Crystal  System  Method  Remark  Average F nearest-neighbor distance [Å]  Minimum nearest-neighbour distance of F [Å]  Largest first-shell F–neighbor separation [Å]  Displacement Δr of F relative to the host lattice site [Å]  Mean undoped-host bond length at the substitution site [Å]  Average linear lattice expansion if the cell were free to relax [%]
β polymorph of Ga2O3 (C2/m) with 6.3×10²⁰ fluorine atoms per cm³ in place of 1.11% of its oxygen atoms  periodic array of neutral dopants, site beside 3 Ga (1 of them tetrahedral), at the undoped r2SCAN lattice, site symmetry m  r2SCAN meta-GGA  not checked against measurements; another form is close in energy, and other methods may prefer it  2.092  1.934  2.171  0.11  1.909  0.165